LAK on r2SCAN geometries predicts that an O vacancy holding one H (charge 0; with one electron trapped on metals) in amorphous InGaZnO$_{4}$ cooled from the melt at 270 K/ps (remark: not checked against measurements; a learned potential made the glass; such forms are almost never the stable ones; some sites may ionize in a larger cell; some sites aren't minima in HSE06; some sites have a separate and much higher structure than the next lower charge's) has an rms width of the whole ESR spectrum from In, Ga and H hyperfine splittings (mean of 21 sites) of 446.4 mT, a total In, Ga and H hyperfine broadening of the ESR signal (1σ), lowest of 21 sites of 74.3 mT, a second-moment width √M$_{2}$ of the whole EPR spectrum from In, Ga and H hyperfine couplings (highest of 21 sites) of 757.4 mT and a 1σ variation in the total rms hyperfine broadening of the ESR spectrum by In, Ga and H nuclei over 21 sites of 232.3 mT.
r²SCAN gives an O vacancy with one H 2.0 Å away (charge 0; as H on metal; the missing O was bonded to 2 Ga and 1 Zn; the metals nearest to the vacant site are Ga at 1.6 Å, Zn at 2.1 Å, Ga at 2.3 Å, Ga at 3.1 Å and Zn at 3.1 Å) in amorphous InGaZnO_x (In/Ga/Zn molar ratio 1/2/1) (remark: not checked against measurements; a learned potential made the glass; this form is never the stable one in HSE06) a square root of the second central moment of the full EPR spectrum due to In, Ga and H hyperfine interactions of 58.0 mT, a standard deviation σ of the entire In, Ga and H hyperfine pattern in ESR after removing the nucleus with the largest contribution of 4.6 mT and a spin-density participation ratio normalised to a cell of about 170 atoms of 0.041.
LAK on r2SCAN geometries predicts that an O vacancy holding one H (charge 0; as H on metal; the missing O was bonded to 3 In; nearest metals In at 2.0 Å, In at 2.1 Å, In at 2.1 Å, Ga at 3.5 Å and In at 3.8 Å) in amorphous In-Ga-Zn oxide (In:Ga:Zn = 3:1:1) (remark: not checked against measurements; a learned potential made the glass; it may ionize in a larger cell; this form is never the stable one in HSE06) has a square root of the second central moment of the full EPR spectrum due to In, Ga and H hyperfine interactions of 506.1 mT, a standard deviation σ of the entire In, Ga and H hyperfine pattern in ESR after removing the nucleus with the largest contribution of 28.6 mT and a spin-density participation ratio normalised to a cell of about 170 atoms of 0.035.
HSE06 on r2SCAN geometries gives an O vacancy (charge +1) in amorphous InGaO_x (In/Ga = 1/2) (remark: not checked against measurements; a learned potential made the glass; such forms are almost never the stable ones; some sites may ionize in a larger cell) an rms width of the whole ESR spectrum from In, Ga and H hyperfine splittings (mean of 28 sites) of 182.5 mT, a total In, Ga and H hyperfine broadening of the ESR signal (1σ), lowest of 28 sites of 50.1 mT, a second-moment width √M$_{2}$ of the whole EPR spectrum from In, Ga and H hyperfine couplings (highest of 28 sites) of 670.2 mT and a 1σ variation in the total rms hyperfine broadening of the ESR spectrum by In, Ga and H nuclei over 28 sites of 151.8 mT.
HSE06 on r2SCAN geometries gives an O vacancy holding one H (charge 0; as H on metal; the missing O was bonded to 2 Ga and 2 Zn; nearest metals Zn at 2.0 Å, Zn at 2.1 Å, Ga at 2.1 Å, Ga at 2.3 Å and Zn at 3.1 Å) in amorphous In-Ga-Zn oxide (In:Ga:Zn = 1:3:6) (remark: not checked against measurements; a learned potential made the glass; this form is never the stable one in HSE06) a square root of the second central moment of the full EPR spectrum due to In, Ga and H hyperfine interactions of 58.5 mT, a standard deviation σ of the entire In, Ga and H hyperfine pattern in ESR after removing the nucleus with the largest contribution of 10.7 mT and a spin-density participation ratio normalised to a cell of about 150 atoms of 0.044.
HSE06 on r2SCAN geometries predicts that an O vacancy with one H 2.4 Å away (charge 0; as H on metal; the missing O was bonded to 2 In, 1 Ga and 1 Zn; the metals nearest to the vacant site are In at 2.0 Å, In at 2.0 Å, In at 2.6 Å, In at 3.3 Å and Ga at 3.5 Å) in amorphous InGaZnO_x (In/Ga/Zn molar ratio 5/1/3) (remark: not checked against measurements; a learned potential made the glass; the structure isn't a minimum in HSE06; it may ionize in a larger cell; this form is never the stable one in HSE06) has a square root of the second central moment of the full EPR spectrum due to In, Ga and H hyperfine interactions of 338.9 mT, a standard deviation σ of the entire In, Ga and H hyperfine pattern in ESR after removing the nucleus with the largest contribution of 105.9 mT and a spin-density participation ratio normalised to a cell of about 170 atoms of 0.055.
HSE06 on r2SCAN geometries gives an O vacancy holding one H (charge 0; as H on metal; the missing O was bonded to 1 In and 3 Zn; nearest metals Zn at 2.0 Å, Zn at 2.3 Å, Zn at 2.3 Å, In at 2.4 Å and Zn at 2.7 Å) in amorphous InZnO_x (In/Zn = 1/2) (remark: not checked against measurements; a learned potential made the glass; it may ionize in a larger cell; this form is never the stable one in HSE06) a square root of the second central moment of the full EPR spectrum due to In, Ga and H hyperfine interactions of 6.7 mT, a standard deviation σ of the entire In, Ga and H hyperfine pattern in ESR after removing the nucleus with the largest contribution of 5.0 mT and a spin-density participation ratio normalised to a cell of about 160 atoms of 0.046.
r²SCAN gives an O vacancy with one H 2.4 Å away (charge 0; as H on metal; the missing O was bonded to 1 In and 2 Ga; the metals nearest to the vacant site are In at 1.8 Å, In at 2.4 Å, Ga at 2.6 Å, Zn at 3.0 Å and Ga at 3.5 Å) in amorphous InGaZnO_x (In/Ga/Zn molar ratio 2/1/1) (remark: not checked against measurements; a learned potential made the glass; this form is never the stable one in HSE06) a square root of the second central moment of the full EPR spectrum due to In, Ga and H hyperfine interactions of 574.9 mT, a standard deviation σ of the entire In, Ga and H hyperfine pattern in ESR after removing the nucleus with the largest contribution of 4.6 mT and a spin-density participation ratio normalised to a cell of about 170 atoms of 0.026.
HSE06 on r2SCAN geometries gives an O vacancy holding one H (charge 0; as H on metal; the missing O was bonded to 2 Ga and 1 Zn; nearest metals Ga at 1.8 Å, Ga at 1.9 Å, Zn at 3.3 Å, Ga at 3.3 Å and Ga at 3.3 Å) in amorphous GaZnO_x (Ga/Zn = 2/1) (remark: not checked against measurements; a learned potential made the glass; the structure isn't a minimum in HSE06; it may ionize in a larger cell; this form is never the stable one in HSE06) a square root of the second central moment of the full EPR spectrum due to In, Ga and H hyperfine interactions of 133.8 mT, a standard deviation σ of the entire In, Ga and H hyperfine pattern in ESR after removing the nucleus with the largest contribution of 2.1 mT and a spin-density participation ratio normalised to a cell of about 170 atoms of 0.022.
r²SCAN gives an O vacancy (charge +1) in amorphous GaZnO_x (Ga/Zn = 1/5) (remark: not checked against measurements; a learned potential made the glass; such forms are almost never the stable ones; some sites may ionize in a larger cell; some sites aren't minima in HSE06; some sites have a separate and much higher structure than the next lower charge's) an rms width of the whole ESR spectrum from In, Ga and H hyperfine splittings (mean of 31 sites) of 31.0 mT, a total In, Ga and H hyperfine broadening of the ESR signal (1σ), lowest of 31 sites of 0.2 mT, a second-moment width √M$_{2}$ of the whole EPR spectrum from In, Ga and H hyperfine couplings (highest of 31 sites) of 80.8 mT and a 1σ variation in the total rms hyperfine broadening of the ESR spectrum by In, Ga and H nuclei over 31 sites of 30.3 mT.
r²SCAN predicts that an O vacancy (charge +1; the missing O was bonded to 1 In and 2 Ga; nearest metals Ga at 1.8 Å, In at 2.0 Å, Ga at 2.2 Å, Zn at 3.0 Å and In at 3.2 Å) in amorphous InGaZnO_x (In/Ga/Zn molar ratio 2/3/1) (remark: not checked against measurements; a learned potential made the glass; this form is never the stable one in HSE06) has a square root of the second central moment of the full EPR spectrum due to In, Ga and H hyperfine interactions of 94.8 mT, a standard deviation σ of the entire In, Ga and H hyperfine pattern in ESR after removing the nucleus with the largest contribution of 51.5 mT and a spin-density participation ratio normalised to a cell of about 170 atoms of 0.047.